| Crystal | Symmetry | Functional | Average electron effective mass [mₑ] |
|---|---|---|---|
| rubidium hexachlorotechnetate(IV) | Fm-3m | r2SCAN+rVV10 | 2.30 |
| RbKSiTe2S | C2/m | r2SCAN+rVV10 | 0.88 |
| AlF3 | Pm-3m | r2SCAN | 0.58 |
| K2Tm(CO3)(PO4) | P21/m | r2SCAN | 0.60 |